DFT results

Ta2Mo2SeTe7 in Pm, +2.25% biaxial strain in the (001) plane | r2SCAN+rVV10 | electronic DOS in a window of about ±0.4 eV centered on the Fermi energy: 0.431 states/eV per atom | elastic strain energy: 10.32 meV/atom | average in-plane stress (tensile positive): 3.020 GPa
4H-SiC in P63mc, +1% uniaxial strain along [0001] | PBEsol | hole effective mass m_h* harmonically averaged over directions: 0.694 m_e [expt.: unstrained SiC (4H, P63mc): hole mass 1 m_e (300 K)]